Q: What does transition-state theory on HSE06-D3(BJ)//r2SCAN+rVV10 give for the ligand transfer O* + COCl2 → O-COCl* + Cl*, which hands Cl to a top Zr atom (originally bonded to 6 O) on clean (-111) facet of m-ZrO2 (1.33 nm² cell) (remark: not checked against measurements; a lower path may exist)?
A: The log10 of the first-order rate constant in s⁻¹ for reaction of the adsorbed reactant at 150 °C is 10.4, the log10 of the first-order rate constant in s⁻¹ for reaction of the adsorbed reactant at 250 °C is 10.7 and the log10 of the first-order rate constant in s⁻¹ for reaction of the adsorbed reactant at 350 °C is 11.0.

Task: estimate the LAK on r2SCAN geometries result for an O atom (bonded to 2 In and 1 Ga; to 3 In and 1 Ga without the defect; 3.16 Å from the defect) at an O vacancy (charge +2; the missing O was bonded to 4 In; nearest metals In at 2.2 Å, In at 2.5 Å, In at 2.6 Å, In at 2.7 Å and In at 3.1 Å) in amorphous oxide with a metal composition of In:Ga:Zn = 3:1:1 (remark: such values missed their lab check; a learned potential made the glass).
Answer: ¹⁷O C_Q 4.54 MHz

Q: What does HSE06 give for C on O's site next to S on O's site in α-quartz SiO2 (P3221) (charge +1, spin 1/2, about C1 symmetry, nucleus: Si with 3 O at 1.58 to 1.60 Å and 1 S at 2.27 Å, 3.61 Å from the atom with the most spin)?
A: The Voronoi atomic spin population ρ is 0.047 electrons, the atomic s spin population ρs (PAW sphere) is 0.008 electrons, the l = 1 component of the spin population in the atom's PAW sphere is 0.015 electrons and the d-projected spin magnetization within the atom's PAW sphere is 0.005 electrons.

Q: What does r2SCAN on HSE06 geometries give for the F_O-Nb_Hf complex in monoclinic HfO2 (P21/c) (charge -1, spin 1/2, on the O site with 3 Hf at a mean 2.08 Å, about C1 symmetry, nucleus: Hf with 7 O at 2.05 to 2.26 Å, 5.69 Å from the atom with the most spin) (remark: this charge is never the stable one)?
A: The Voronoi atomic spin population ρ is -0.006 electrons.

Q: What does PBE0-D3(BJ)//ωB97X-D3(BJ) give for the gas-phase protolysis Cu(acac)2 + (CH3)3CNH2 → Cu((CH3)3CNH)(acac) + Hacac (Hacac: acetylacetone (enol), acac: acetylacetonate) (remark: the same calculation in ωB97M-V missed its lab check on transition metals' reaction enthalpies)?
A: The enthalpy of reaction at 298 K is 86.8 kJ mol⁻¹.

Q: What does r2SCAN give for Ga2O3 (R-3c) (corundum-type structure, in tension along [2-1-10], other stresses relaxed) (remark: past the first instability in r2SCAN)?
A: The transverse strain along [01-10] at 11.6% tensile strain is -3.2 %, the transverse strain along [01-10] at 12.1% tensile strain is -3.3 %, the transverse strain along [01-10] at 12.5% tensile strain is -3.3 %, the transverse strain along [01-10] at 13.1% tensile strain is -3.4 %, the transverse strain along [01-10] at 13.8% tensile strain is -3.5 % and the transverse strain along [01-10] at 15% tensile strain is -3.7 %.

Task: estimate the r2SCAN+rVV10//rev-vdW-DF2 result for the reaction C2H6* → 2 CH3* on Mo/Si-terminated tetragonal MoSi2(110) (remark: the same calculation in rev-vdW-DF2 missed its lab check).
Answer: energy barrier for the surface reaction from the adsorbed initial state 2.80 eV and transition-state energy referenced to the vapor-phase reactant 2.40 eV

Task: estimate the r2SCAN+rVV10//rev-vdW-DF2 result for Si3H8 adsorbed on Si-terminated IrSi(011) (axes b < a < c) precovered with 2.5 CH2CHCH2 per nm² (1.57 nm² cell) (remark: the same calculation in rev-vdW-DF2 missed its lab check on clean surfaces; it may split as it lands).
Answer: adsorption energy E_ads (negative = bound) -0.45 eV

Q: What does HSE06+D3(BJ) give for an O dangling bond (backed by one Hf) with added H near the interface of amorphous HfO2 on monolayer WS2 (2.0 Å into the amorphous HfO2 from interface 1) (remark: one site in one model; a lower structure may be missing; not checked against measurements)?
A: The dissociation energy for release of a free H atom, defect charge q = 0 in both initial and final states is 5.32 eV, the binding energy (positive if bound) relative to a free H atom, Fermi level at the VBM of monolayer WS2 is 4.85 eV, the energy to remove the bound H as a free atom, with EF at mid-gap in monolayer WS2 is 4.69 eV and the atomic H binding energy (positive if bound), EF at the CBM of single-layer WS2 is 3.66 eV.

Task: estimate the r2SCAN result for V_O + H near the interface of m-HfO2(001) on amorphous SiO2 (0.7 Å into the monoclinic HfO2 from interface 1) (remark: one site in one model; a metastable level in HSE06; the passivant doesn't stay bonded at the defect; a nearby site is lower; a lower state of another sort isn't counted; includes a wider rearrangement of the stack; its depth differs with its charge; the same calculation in HSE06 missed its lab check).
Answer: ε(+3/+2) − E_VBM (monoclinic HfO2) 4.37 eV

Q: What does rev-vdW-DF2 give for the band of the C-C stretch of CH2 bonded to two C (mixed with the bend of CH bonded to two C and Ru; one mode per cell) at the reacting site after the step Ru(chd)(CO)3 → Ru(chd)(CO)2* + CO (chd = 1,3-cyclohexadiene) on hydroxylated α-Al2O3(0001), with 15.3 bridging OH per nm² (1.4 nm² cell) (remark: such values missed their lab check in r2SCAN+rVV10; the product may have lower forms)?
A: The harmonic frequency is 871 cm-1.

Q: What does r2SCAN give for a Ga atom (bonded to 4 O; 2.60 Å from the defect) at an O vacancy (charge 0; the missing O was bonded to 1 In, 1 Ga and 1 Zn; nearest metals Zn at 2.1 Å, In at 2.3 Å, Ga at 2.5 Å, Ga at 2.6 Å and Zn at 3.2 Å) in amorphous oxide with a metal composition of In:Ga:Zn = 3:2:1 (remark: such values missed their lab check; a learned potential made the glass)?
A: The ⁷¹Ga quadrupolar coupling constant C_Q is -24.8 MHz and the asymmetry parameter η of the electric field gradient tensor is 0.48.

Task: estimate the LAK on r2SCAN geometries result for an In atom (bonded to 6 O; 3.35 Å from the defect) at an O vacancy with one H 2.2 Å away (charge -1; as H on metal; the missing O was bonded to 2 In and 1 Zn; the metals nearest to the vacant site are In at 1.6 Å, In at 1.8 Å, Zn at 2.3 Å, In at 3.2 Å and In at 3.3 Å) in amorphous InZnO_x (In/Zn = 1/1) (remark: such values missed their lab check, which had only other elements; a learned potential made the glass; the structure isn't a minimum in HSE06; it may ionize in a larger cell; metals trap two of the electrons, and in HSE06 such forms are almost never as stable as charge +1).
Answer: ¹¹⁵In quadrupolar coupling constant C_Q -163 MHz

Q: What does rev-vdW-DF2 give for Ni/NiSi2(111) (adatom, Si-terminated surface, preadsorbed CH3 at 5.2 nm⁻²) (1.15 nm² cell)?
A: The net atoms-in-molecules (AIM) charge of the adsorbate is -0.31 e, the ΔΦ_ads is -0.04 eV and the harmonic ν_max of the adsorbate is 216 cm-1.

Q: What does r2SCAN on r2SCAN+rVV10 geometries give for a Cl atom (bonded to W) of intact adsorbed WOCl4 on bare NiAl (110) substrate (coverage 1.08 per nm²) (remark: partly dissociated, with a bond stretched by over 18%)?
A: The ground-state q_Bader(Cl) is -0.49 e.

Task: estimate the ωB97X-D3(BJ) result for the reactant complex of the gas-phase ligand exchange Cu(hfac)(cod) + BH3 → CuH(cod) + BH2OC(CF3)(CHC(CF3)(O)) (singlet; cod: 1,5-cyclooctadiene, hfac: hexafluoroacetylacetonate).
Answer: B–O separation for the bond created by the reaction 1.65 angstrom and MBO(B–O) for the bond formed during the reaction 0.45